| Formula | Case | Theory | Remark | Defect-induced initial-state O 1s binding-energy shift for one atom 3.4 Å from the defect center (highest value among 3 site types at that distance) [eV] | Initial-state Zn 2p BE with the defect minus that without it, for one atom 3.5 Å from the defect center [eV] |
|---|---|---|---|---|---|
| amorphous SiO2 on amorphous InGaZnO4 | interstitial O (charge -2; 4.4 Å into the amorphous InGaZnO4 from the interface; nearest its centre are O at 0.0 Å, Ga at 1.9 Å and Ga at 1.9 Å) in a stack | PBEsol on HSE06 geometries | atoms' shifts narrowly missed their lab check; one small model of the interface; atoms move off their sites | -0.22 | -0.30 |